First-principles data

HISS gives strontium stannate (space group Cmcm) ([100] axis strained by +1.6%, remaining dimensions unchanged) a calculated energy gap of 4.88 eV. Experimentally, unstrained SrSnO3 (orthorhombic, Pnma) has an optical gap of 3.88 eV (powder, UV-Vis reflectance).